With r²SCAN, we obtain for In3AsS3 (space group Cm) a formation energy of -0.60 eV/atom.

With HSE06+D3, we obtain for Pb16O15Te (space group Cm) a computed fundamental gap including spin–orbit effects of 2.04 eV, a crystal density of 9.55 g/cm^3 and an E_hull (compound itself excluded from the hull) of 81 meV/atom.

With HSE06, we obtain for Ca2Zr3O8 (space group C2/m) a net magnetization of 0.00 μ_B/atom.

Calculations on TmCoSi (space group Pnma) with r²SCAN (remark: 4f levels left out) yield a computed Eg of 0.00 eV.